Q: What does GGA-PBEsol give for orthorhombic Zn2AsN3 (Cmc21, no. 36)?
A: The harmonic average of the effective mass of holes over crystal directions is 0.916 mₑ, the modulus of rigidity (Hill average) is 84.52 GPa, the polycrystalline Young's modulus (Hill) is 216.8 GPa, the ν_VRH is 0.282 and the vL (polycrystal) is 6.817 km/s.

Q: What does PET-MAD-S 1.6 (machine-learned potential) give for Zr2Mo3Ir (R-3m) (+1.5% shear strain between [11-20] and [1-100])?
A: The strain-induced change in total energy is 0.753 meV/atom and the τ_shear is 0.943 GPa.

Task: estimate the SevenNet-0 (machine-learned potential) result for FeSi-type RuSi (P213) (+0.75% biaxial strain in the (001) plane).
Answer: V/N 13 Å³/atom

Task: estimate the GGA-PBEsol result for orthorhombic PtMn5 (Cmmm, no. 65) (remark: doubtful).
Answer: N(E) within ~0.2 eV of EF 0.911 states/eV per atom, DOS spin polarization near EF 11.40 %, modulus of rigidity (Hill average) 134.0 GPa, polycrystalline Young's modulus (Hill) 322.8 GPa, maximum local spin moment 2.228 μ_B and ν_VRH 0.205